Task: estimate the HSE06 result for InCo₂AsP [Fmm2].
Answer: enthalpy of formation 0.10 eV/atom

Q: What does PBEsol+D3(BJ) give for ordered In₀.₅Ga₀.₅P [P3m1] (biaxially strained by -4.5% in the (0001) plane)?
A: The computed band-gap energy is 0.65 eV.
Measurements on unstrained In0.5Ga0.5P (alloy, F-43m) find a band gap of 1.85 eV (direct).